BaPdF6 (Fm-3m) was studied in SevenNet-0 (machine-learned potential) (remark: without LO-TO splitting), where its highest phonon wavenumber at q = 0 (without LO–TO splitting) equals 583 1/cm.
Within DFT (LDA), SrIrRhS6 (P312, No. 149) is found to have a density of states within about 0.2 eV of the Fermi energy of 0.439 states/eV per atom.
Within DFT (r2SCAN), AgSbSn2 (P4/mmm, No. 123) is found to have a density of states within about 0.2 eV of the Fermi energy of 0.527 states/eV per atom and an average electron speed at the Fermi level of 9.328 10⁵ m/s.
ZnNi2AuN (P4/mmm, No. 123) (at the lattice parameters of MgNi2AuN) was studied in r2SCAN+rVV10, where its density of states within about 0.2 eV of the Fermi energy equals 0.581 states/eV per atom and its maximum spin magnetic moment on a single atom equals 0.000 μB.
In experiments on unstrained CdS (wurtzite, P63mc), the band gap is 2.45 eV (direct). wurtzite CdS (+1% (11-20) biaxial strain) was studied in HLE17, where its theoretical lowest direct band-gap energy E_dir equals 2.150 eV.
NiAs-type AlAs (P63/mmc) (+2.4% biaxial strain in the (0001) plane, other dimensions held) was studied in hybrid DFT (HSE06), where its lowest zone-centre optic mode frequency (negative when imaginary) equals 129.4 1/cm.
NdFeSi3 (I4mm) was studied in DFT-PBEsol, where its net magnetization equals 0.61 μB/atom.
BaYbB2O6 (R-3) was studied in SevenNet-0 (machine-learned potential) (remark: without LO-TO splitting), where its highest phonon wavenumber at q = 0 (without LO–TO splitting) equals 1134 1/cm.
Within DFT-PBEsol, Cu2Co2PtNi (P4/mmm, No. 123) (ε_biax = +1% in the (001) plane, all other strains zero) is found to have a density of states within about 0.2 eV of the Fermi energy of 1.150 states/eV per atom, a DOS spin polarization near EF of -68.69 %, a maximum spin magnetic moment on a single atom of 1.742 μB, an elastic strain energy of 3.481 meV per atom and an avg. in-plane stress (+ = tension) of 4.570 GPa.
Within DFT-PBEsol, TaW2Mo5 (I4/mmm) is found to have an elastic stiffness coefficient c33 of 488.4 GPa, an elastic stiffness coefficient c44 of 107.3 GPa, a νH of 0.304, an aggregate compressional wave velocity VP of 5.753 km/s, a transverse sound velocity vt of the polycrystalline aggregate of 3.054 km/s and a θD from elastic constants of 406.1 K.
Within DFT (r2SCAN), Rb3K3TeS2Se3 (R3, No. 146) (uniaxial strain ε = +1.5% along [1-100]) is found to have a volume of 37.4 A^3/atom.
Within GAM, ZrRh2Ni (P4/mmm, No. 123) (remark: without LO-TO splitting) is found to have a highest phonon wavenumber at q = 0 (without LO–TO splitting) of 236 1/cm.
Within DFT (r2SCAN), CsLaS2 (P63/mmc, No. 194) is found to have a volume of 32.8 A^3/atom.
Within DFT (r2SCAN), L12 TaCo3 (Pm-3m, No. 221) (-0.75% (001) biaxial strain) is found to have a density of states within about 0.2 eV of the Fermi energy of 0.684 states/eV per atom, an average electron speed at the Fermi level of 3.034 10⁵ m/s, an elastic strain energy of 1.875 meV per atom and an avg. in-plane stress (+ = tension) of -3.460 GPa.
Within PET-OMat-S (machine-learned potential), Zr2Ir3Cd2 (R-3m, No. 166) is found to have an E_f of -0.52 eV atom⁻¹.
Within DFT (LDA), Sr2SeH2 (I4/mmm, No. 139) (sheared by +4.5% between the [110] and [001] axes) is found to have a static εr of 12.2.